r2SCAN+rVV10 predicts that rhombohedral AlAsO3 (aluminum arsenite) (R-3) (T = 600 K) has a 50% quantile of the κL-weighted phonon frequency distribution for a 100 nm grain size of 99 cm^-1 and a 90% quantile of the κL-weighted phonon frequency distribution for a 100 nm grain size of 321 cm^-1. r2SCAN+rVV10 gives SrAl2Se2S2 (Cccm) (at 600 K) a 50% quantile of the κL-weighted phonon frequency distribution for a 100 nm grain size of 56 cm^-1 and a 90% quantile of the κL-weighted phonon frequency distribution for a 100 nm grain size of 184 cm^-1. DFT (r2SCAN) predicts that orthorhombic calcium copper aluminum oxide (Ca2CuAlO5) (Ima2) (T = 300 K) has a 50% quantile of the κL-weighted phonon frequency distribution for a 100 nm grain size of 92 cm^-1 and a 90% quantile of the κL-weighted phonon frequency distribution for a 100 nm grain size of 388 cm^-1. DFT (r2SCAN) gives herbertsmithite (Cu3ZnO6H6Cl2) (T = 300 K) a 50% quantile of the κL-weighted phonon frequency distribution for a 100 nm grain size of 65 cm^-1 and a 90% quantile of the κL-weighted phonon frequency distribution for a 100 nm grain size of 141 cm^-1. r2SCAN+U predicts that betaII-lithium manganese silicate (T = 600 K) has a 50% quantile of the κL-weighted phonon frequency distribution for a 100 nm grain size of 85 cm^-1 and a 90% quantile of the κL-weighted phonon frequency distribution for a 100 nm grain size of 233 cm^-1. r2SCAN+U gives cubic strontium chromium vanadium oxide (Sr2CrVO6) (Fm-3m) (T = 600 K) a 50% quantile of the κL-weighted phonon frequency distribution for a 100 nm grain size of 149 cm^-1 and a 90% quantile of the κL-weighted phonon frequency distribution for a 100 nm grain size of 343 cm^-1. DFT (r2SCAN) predicts that tetragonal ZnSrSbF (P4/nmm) (T = 300 K) (remark: These force constants put the top of the spectrum at 290 cm⁻¹, where frozen waves give 316, so the fit is doubtful) has a 50% quantile of the κL-weighted phonon frequency distribution for a 100 nm grain size of 52 cm^-1 and a 90% quantile of the κL-weighted phonon frequency distribution for a 100 nm grain size of 136 cm^-1. r2SCAN+rVV10 gives tetragonal MnZn4Te4Se (I-4) (T = 300 K) a 50% quantile of the κL-weighted phonon frequency distribution for a 100 nm grain size of 45 cm^-1 and a 90% quantile of the κL-weighted phonon frequency distribution for a 100 nm grain size of 93 cm^-1. DFT (r2SCAN) gives monoclinic ScSi4B18C (C2/m) (T = 300 K) a 50% quantile of the κL-weighted phonon frequency distribution for a 100 nm grain size of 177 cm^-1 and a 90% quantile of the κL-weighted phonon frequency distribution for a 100 nm grain size of 426 cm^-1. r2SCAN+U predicts that zincochromite (zinc chromite) (T = 600 K) has a 50% quantile of the κL-weighted phonon frequency distribution for a 100 nm grain size of 110 cm^-1 and a 90% quantile of the κL-weighted phonon frequency distribution for a 100 nm grain size of 276 cm^-1. DFT (r2SCAN) predicts that zircon-type thulium vanadate (T = 600 K) has a 50% quantile of the κL-weighted phonon frequency distribution for a 100 nm grain size of 75 cm^-1 and a 90% quantile of the κL-weighted phonon frequency distribution for a 100 nm grain size of 331 cm^-1. DFT (r2SCAN) gives monoclinic InNbO4 (indium niobate) (C2/m) (T = 300 K) a 50% quantile of the κL-weighted phonon frequency distribution for a 100 nm grain size of 91 cm^-1 and a 90% quantile of the κL-weighted phonon frequency distribution for a 100 nm grain size of 338 cm^-1. DFT (r2SCAN) gives orthorhombic CdSeO3 (cadmium selenite) (Pnma) (T = 600 K) a 50% quantile of the κL-weighted phonon frequency distribution for a 100 nm grain size of 64 cm^-1 and a 90% quantile of the κL-weighted phonon frequency distribution for a 100 nm grain size of 186 cm^-1. r2SCAN+rVV10 predicts that I-Cu2MoS4 (I-42m) (at 300 K) has a 50% quantile of the κL-weighted phonon frequency distribution for a 100 nm grain size of 66 cm^-1 and a 90% quantile of the κL-weighted phonon frequency distribution for a 100 nm grain size of 134 cm^-1. DFT (r2SCAN) predicts that In2TiO5 (Cmcm) (at 300 K) has a 50% quantile of the κL-weighted phonon frequency distribution for a 100 nm grain size of 79 cm^-1 and a 90% quantile of the κL-weighted phonon frequency distribution for a 100 nm grain size of 253 cm^-1. r2SCAN+rVV10 predicts that Ba2MgZrS5 (Cmc21) (at 300 K) has a 50% quantile of the κL-weighted phonon frequency distribution for a 100 nm grain size of 50 cm^-1 and a 90% quantile of the κL-weighted phonon frequency distribution for a 100 nm grain size of 135 cm^-1.